Q: What does optB88-vdW give for a sheet of InGaTe2 (P-3m1) (2 layers)?
A: The electron affinity χ is 4.25 eV.

Task: estimate the PBEsol result for a neutral O vacancy (Vac$_{O}$) (2-fold site) in Ba$_2$SrV$_2$O$_8$ (R-3m) (26-atom cell, from the pure elements) (remark: doubtful: the cell's symmetry or starting geometry may have kept it from a lower structure).
Answer: E$_f$ 5.32 eV

Q: What does r²SCAN+SOC give for neutral interstitial N (N$_{i}$) in La$_3$PdAl$_3$Si$_2$ (P31m) (27-atom cell, from the pure elements)?
A: The E$_f$ is -1.81 eV.

Q: What does r²SCAN+D3(BJ)-ATM give for La$_3$Cu$_2$Sn$_2$(100) (Immm) (10.9 Å film) (remark: doubtful: it includes the strain energy of another functional's geometry)?
A: The E$_{surf}$ is 1.26 J/m².

Q: What does r²SCAN give for a vanadium-on-Zn substitution in spinel ZnGa$_2$O$_4$ (1 in 4)?
A: The a is 8.371 Å, the average distance from the impurity site to the 4 nearest atoms is 1.987 Å and the change in average atomic volume is 1.561 %.

Task: estimate the r²SCAN+rVV10 result for BaMnFeAs$_2$ (I-4m2).
Answer: net magnetic moment μ 1.45 Bohr magnetons per atom

Q: What does HISS give for TiIr$_2$RhAl$_4$(11-20) (R-3m) (10.7 Å film) (remark: not the ground state)?
A: The net magnetic moment μ is 0.13 Bohr magnetons per atom.

Task: estimate the r²SCAN result for a Ga-on-Zn substitution (Ga$_{Zn}$) in PbSn$_2$ZnS$_4$ (P1) (1 in 4).
Answer: substitution energy 0.91 eV

Task: estimate the r²SCAN result for SrV$_3$O$_8$(110) (C2/m) (4.7 Å film).
Answer: net magnetic moment μ 0.08 Bohr magnetons per atom

Q: What does HSE06 give for a Si-on-Al substitution (Si$_{Al}$) in AlB$_2$N$_3$ (P6$_3$mc) (12.5% Si)?
A: The calculated largest energy gap near the Fermi level is 4.280 eV, the calculated occupied-unoccupied gap is 0.000 eV, the net magnetic moment of the simulation cell (spin only) is 1 μ_B and the largest local spin magnetic moment μ$_{spin}$ is 0.051 μ_B.

Q: What does HSE06 give for ordered CuAlS$_{0.5}$Se$_{1.5}$ (C2)?
A: The formation energy is -0.85 eV per atom.

Task: estimate the HSE03 result for Ni$_7$SiAl$_8$ (I4/mmm) (close pair) (remark: doubtful: it includes the strain energy of another functional's geometry).
Answer: pair binding energy (negative = bound) 0.067 eV

Q: What does r²SCAN+SOC give for a Mg-on-In substitution (Mg$_{In}$) in Au$_6$In (P4/mmm) (1 in 4) (remark: doubtful: it includes the strain energy of another functional's geometry)?
A: The substitution energy is -1.18 eV.

Task: estimate the r²SCAN result for Pt$_2$CuIn$_4$(10-11) (R-3m) (7.4 Å film).
Answer: average nearest-neighbor distance 2.656 Å, slab thickness d between the centres of the outermost atoms 5.621 Å and minimum distance between any two atoms 2.559 Å

Task: estimate the B3LYP result for S substituting for O (site 3 of 3) in Na2TeO3 (P21/c) (1 in 24).
Answer: calculated largest energy gap near the Fermi level 4.742 eV and calculated occupied-unoccupied gap 4.742 eV

Q: What does HSE06 give for InSbTe$_2$(10-10) (R-3m) (6.4 Å film)?
A: The calculated minimum direct band gap is 0.431 eV.